Computed values

## monoclinic CoGe2 (space group C2/m)
LAK results
remark: doubtful: it includes the strain energy of another functional's geometry
relative energy vs. the I4/mcm polymorph: -18.84 meV/atom